| Formula | System | Theory | Remark | Result |
|---|---|---|---|---|
| gaseous ZrClBr⁻ | doublet, anion of: bromochlorozirconium | ωB97X-D3(BJ) | a ground state's spin is unsure | Zr Hirshfeld charge -0.25 e; Cl Hirshfeld charge -0.37 e; Br Hirshfeld charge -0.38 e; Hirshfeld spin population ρ_spin(Zr) 0.99; Hirshfeld spin population ρ_spin(Cl) 0.01; Hirshfeld spin population ρ_spin(Br) 0.01 |
| gaseous ZrCp(NMe2)⁻ | quartet, anion of: (cyclopentadienyl)(dimethylamido)zirconium | ωB97X-D3(BJ) | a ground state's spin is unsure | Zr Hirshfeld charge -0.06 e; total Hirshfeld charge of the cyclopentadienyl group -0.54 e; Hirshfeld (stockholder) charge on the dimethylamido moiety -0.40 e; Hirshfeld spin population ρ_spin(Zr) 2.32; sum of Hirshfeld atomic spin populations over the Cp ligand 0.55; Hirshfeld spin population on the dimethylamido ligand 0.13 |